rev-vdW-DF2 gives Ag3Al2GaS6 (P31m, No. 157) (remark: doubtful: it includes the strain energy of another functional's geometry) a heat of formation of -0.71 eV per atom. r2SCAN gives K2NaCaF6 (Fm-3m, No. 225) (6 GPa) a lowest zone-centre optic mode frequency (negative when imaginary) of -106.2 1/cm.